First-principles data

r²SCAN-D4//rev-vdW-DF2 predicts that gaseous OsC8H7O2 in the saturated vapor over solid Os2(C5H4Me)2(CO)4 (hypothetical molecular crystal built by substitution into the Ru analogue's structure, P21/c, 2 f.u. per primitive cell) (remark: the same calculation in rev-vdW-DF2 missed its lab check on differences between like compounds; melting and decomposition are ignored; this method overstates metal-organics' vapor pressures, on average over tenfold) has a molar fraction at a saturation vapour pressure of 1 Torr of 2.7e-07.
PBE0-D4//rev-vdW-DF2 gives gaseous AlC3Cl2H9OSi in the saturated vapor over solid Al2(OSiMe3)2Cl4 (crystal of discrete molecules packed in P21/c, 2 f.u. in the primitive cell) (remark: the same calculation in rev-vdW-DF2 missed its lab check on differences between like compounds; melting and decomposition are ignored; this method overstates metal-organics' vapor pressures, on average over tenfold) a molar fraction at a saturation vapour pressure of 1 Torr of 9.8e-15.
r²SCAN+rVV10//rev-vdW-DF2 gives gaseous Hf2(C6H15NSi)2(NMe2)4 in the saturated vapor over solid Hf2(C6H15NSi)2(NMe2)4 (C6H15NSi has SMILES CC(C)(C)[Si](C)(C)[N-2]) (crystal of discrete molecules packed in P21/c, 2 f.u. in the primitive cell) (remark: the same calculation in rev-vdW-DF2 missed its lab check on differences between like compounds; melting and decomposition are ignored) a molar fraction at a saturation vapour pressure of 1 Torr of 1.
r²SCAN-D4//rev-vdW-DF2 predicts that gaseous CdBr2 in the saturated vapor over solid CdBr2 (P63mc, layered, Z(primitive) = 2) (remark: the same calculation in rev-vdW-DF2 missed its lab check on differences between like compounds; melting and decomposition are ignored) has a molar fraction at a saturation vapour pressure of 1 Torr of 0.99.
PBE0-D4//rev-vdW-DF2 gives gaseous Al2(C7H17N2O)2(Me)4 in the saturated vapor over solid Al2(C7H17N2O)2(Me)4 (C7H17N2O has SMILES CN(C)CC([O-])CN(C)C) (molecular crystal, space group P-1, 1 formula unit per primitive cell, hypothetical packing copied from the In analogue, an ordered model of a disordered crystal) (remark: the same calculation in rev-vdW-DF2 missed its lab check on differences between like compounds; melting and decomposition are ignored; this method overstates metal-organics' vapor pressures, on average over tenfold) a molar fraction at a saturation vapour pressure of 1 Torr of 1.
r²SCAN-D4//rev-vdW-DF2 gives gaseous V2(OiPr)8 in the saturated vapor over solid V2(OiPr)8 (P-1 molecular crystal with 1 formula unit in the primitive unit cell) (remark: the same calculation in rev-vdW-DF2 missed its lab check on differences between like compounds; melting and decomposition are ignored; this method overstates metal-organics' vapor pressures, on average over tenfold) a molar fraction at a saturation vapour pressure of 1 Torr of 9.1e-05.